Within DFT-r2SCAN, a neutral nickel-on-aluminum antisite (next to 9 Al and 3 Ni) in NiCuAl2 (Cm) (36-atom host supercell) is found to have a mean outward NN displacement Δr around the defect of -0.058 Å and a largest atomic shift in the host crystal of 0.093 Å.

Within rev-vdW-DF2, sulfur replacing tellurium (site 3 of 3) in HfZr2Se3Te3 (P3m1) (1 of 12 replaced) (remark: doubtful: it includes the strain energy of another functional's geometry) is found to have an energy of substitution of -1.3 eV.

Vanadium replacing tantalum in M'-LuTaO4 (1 of 4 replaced) was studied in DFT-PBEsol, where its computed width of the largest electronic gap close to EF equals 2.284 eV and its computed HOMO-LUMO gap equals 2.284 eV.

Ag2Al3 (C2/m) was studied in DFT-r2SCAN, where its electronic DOS in a window of about ±0.4 eV centered on the Fermi energy equals 0.313 states/eV per atom.